Compound  Symmetry  System  Functional  Remark  Result
InGaP2  Cm  -  PET-MAD-S 1.6 (machine-learned potential)  -  Voigt–Reuss–Hill shear modulus 39.82 GPa; VRH-averaged elastic modulus E 100.7 GPa; isotropic Poisson ratio (VRH) 0.264; empirically predicted hardness HV 6.013 GPa; longitudinal wave velocity of the polycrystalline aggregate 5.264 km s⁻¹; polycrystalline transverse sound velocity 2.981 km s⁻¹
hexagonal bismuth telluroiodide  P6_3mc  freestanding sheet, 4 layers thick  r2SCAN+D4  -  direction-averaged hole mass mh (harmonic mean) 0.952 m₀
SnSiO4  Cc  -  SCAN  doubtful: it includes the strain energy of another functional's geometry  formation energy -2.21 eV atom⁻¹
orthorhombic In3PAs2 (100)  Imm2  d_slab = 8.5 Å  DFT-PBEsol  -  EA 4.04 eV
6R-tantalum disulfide  -  neutral Ta vacancy (site 1 of 2), 24-atom supercell, S-rich conditions  PET-OMat-S (machine-learned potential)  doubtful: it includes the strain energy of another functional's geometry  formation enthalpy 1.55 eV
antifluorite magnesium germanide (311)  Fm-3m  d_slab = 17.3 Å  DFT (r2SCAN)  -  ionization potential 3.81 eV
GaAs  -  (110) film, about 10 Å thick  DFT (r2SCAN)  -  ionization potential 5.24 eV
cubic Pt3Ga7  Im-3m  Si substituting for Ga (4-fold site), 1 in every 28 substituted  DFT-PBEsol  -  density of states within about 0.4 eV of the Fermi energy 0.228 states/eV per atom
AgBiCl4  -  freestanding sheet  DFT-PBEsol  -  unit cell dimension a 3.974 Å; mean NN distance 2.691 Å; thickness between the outermost atoms 3.215 Å; Ag–neighbour distance averaged over the 6 closest atoms 2.769 Å
Zr2NbCN2  Imm2  Cl substituting for N (site 2 of 2), 1 in 10  DFT-PBEsol  doubtful: it relaxed to a cell whose proportions differ from the given one's by over 8%  energy of substitution 3.71 eV
hexagonal molybdenum monocarbide (10-10)  P6_3/mmc  d_slab = 7.6 Å  rVV10  -  density of states within about 0.2 eV of the Fermi energy 0.411 states/eV per atom
Mn2ZnAl  P4/mmm  (110) surface, 3.8 Å film  MACE-MPA-0 (machine-learned potential)  -  E_surf 1.71 J/m2